Computed values

## SiH₄ adsorbed on the Ru(0001) surface precovered with 5.9 × 10^14 Cl atoms/cm², 1.02 nm² surface supercell
r2SCAN+rVV10//rev-vdW-DF2 results
remark: the same calculation in rev-vdW-DF2 missed its lab check on clean surfaces; a pose with a barely broken bond is lower; an adsorbed state may be short-lived; only a state on top of the layer, and a chemisorbed one may have been missed; it may split as it lands
adsorbate binding energy (negative = attractive): -0.24 eV

## Rh(acac)(CO)₂ adsorbed on the (211) surface of Rh precovered by H at 11.2 per nm², 1.78 nm² cell, acac: acetylacetonate
rev-vdW-DF2 results
remark: this method missed its lab check on clean surfaces
adsorbate binding energy (negative = attractive): -3.01 eV

## SiH3N(CH3)2 adsorbed on Ni-terminated δ-Ni2Si(100) (axes b < a < c) precovered with 22.9 Ni per nm², 1.05 nm² surface supercell
r2SCAN+rVV10//rev-vdW-DF2 results
remark: the same calculation in rev-vdW-DF2 missed its lab check on clean surfaces; may include the slab's own magnetism; a pose with a barely broken bond is lower; an adsorbed state may be short-lived; it may split as it lands
adsorbate binding energy (negative = attractive): -2.18 eV

## CH₃CCH surface species on a NiAl(100) slab with aluminum termination
optB88-vdW//rev-vdW-DF2 results
remark: the same calculation in rev-vdW-DF2 missed its lab check
adsorbate binding energy (negative = attractive): -2.94 eV
formation energy relative to CH₄(g) and H₂(g): 1.83 eV

## atomic Cl adsorbed on Ni/Si-terminated NiSi(111) precovered with 1.7 CH₂CHCH₂ per nm², 1.16 nm² surface supercell
RPBE//rev-vdW-DF2 results
remark: the same calculation in rev-vdW-DF2 missed its lab check on clean surfaces
adsorbate binding energy (negative = attractive): -3.50 eV
ΔΔE_ads vs. clean surface (positive = weaker binding): -0.05 eV

## C₂H₄ adsorbed on a bare Cu₂O(111) slab, non-dissociative adsorption, θ = 0.81 nm⁻²
r2SCAN+rVV10 results
electronic adsorption energy ΔE_ads, exothermic negative: -1.45 eV

## atomic Cl adsorbed on Co/Si-terminated CoSi(100) precovered with 1.9 (Cp) per nm², 1.56 nm² cell
optB88-vdW//rev-vdW-DF2 results
remark: the same calculation in rev-vdW-DF2 missed its lab check on clean surfaces
adsorbate binding energy (negative = attractive): -3.53 eV

## Si-terminated HfSi(210) (lattice constants b < c < a) with adsorbed SiCl₃F
rev-vdW-DF2 results
remark: this method missed its lab check
adsorbate binding energy (negative = attractive): -0.61 eV
formation energy referenced to gas-phase HF, SiH₄, HCl and H₂: -4.24 eV

## CF₄ on mono-Cl-terminated Ge(100)-(2×1), both dimer atoms carrying one Cl each, non-dissociative adsorption, θ = 0.78 nm⁻²
ωB97M-V//r2SCAN+rVV10 results
remark: not checked against measurements
electronic adsorption energy ΔE_ads, exothermic negative: -0.14 eV

## W(CO)₆ adsorbed on a bare InP(110) slab, non-dissociative adsorption, θ = 0.68 nm⁻²
rev-vdW-DF2//r2SCAN+rVV10 results
remark: the same calculation in r2SCAN+rVV10 missed its lab check
electronic adsorption energy ΔE_ads, exothermic negative: -0.48 eV

## CH4 adsorbed on Al/Cu-terminated θ-CuAl2(101)
r2SCAN+rVV10//rev-vdW-DF2 results
remark: the same calculation in rev-vdW-DF2 missed its lab check
adsorbate binding energy (negative = attractive): -0.12 eV

## ScCp3 adsorbed on Al/Sc-terminated Al3Sc(111) precovered with 2.5 CH3CH(CH2)CH3 per nm², 2.03 nm² surface supercell
optB88-vdW//rev-vdW-DF2 results
remark: the same calculation in rev-vdW-DF2 missed its lab check on clean surfaces
adsorbate binding energy (negative = attractive): -1.77 eV
ΔΔE_ads vs. clean surface (positive = weaker binding): -0.26 eV